- BiAuPd2 (space group P4/mmm, #123): r2SCAN meta-GGA density of states at the Fermi level with spin-orbit coupling 0.33 per eV per atom
- Rb7Mn12Sb12 (space group C2/m): r2SCAN+rVV10 density of states at the Fermi level with spin-orbit coupling 0.06 per eV per atom
- Ga3Ir4Ni (space group I4/mmm, #139): r2SCAN meta-GGA density of states at the Fermi level with spin-orbit coupling 0.31 per eV per atom
- Ir3Co7 (space group C2/m, #12): r2SCAN meta-GGA density of states at the Fermi level with spin-orbit coupling 0.82 per eV per atom, SOC-corrected cohesive energy 5.12 eV atom⁻¹
- PtPdNi2V (space group P21/m, #11): r2SCAN meta-GGA density of states at the Fermi level with spin-orbit coupling 0.72 per eV per atom
- AlOsMoLi (space group F-43m, #216): r2SCAN meta-GGA density of states at the Fermi level with spin-orbit coupling 0.08 per eV per atom
- ScY2Te (space group Amm2, #38): r2SCAN+rVV10 density of states at the Fermi level with spin-orbit coupling 0.42 per eV per atom
- Ba3Ce2UP6 (space group C2/m): r2SCAN+rVV10 density of states at the Fermi level with spin-orbit coupling 0.90 per eV per atom
- In2Sr2BaSb4 (space group C2/m, #12): r2SCAN+rVV10 density of states at the Fermi level with spin-orbit coupling 0.08 per eV per atom
- SnTiHfC (space group P63mc, #186): r2SCAN meta-GGA density of states at the Fermi level with spin-orbit coupling 0.41 per eV per atom
- Ag12Sb4S13 (space group I-43m, #217): r2SCAN meta-GGA density of states at the Fermi level with spin-orbit coupling 0.78 per eV per atom
- Sn3AgMg4Ba2 (space group P-4m2, #115): r2SCAN meta-GGA density of states at the Fermi level with spin-orbit coupling 0.37 per eV per atom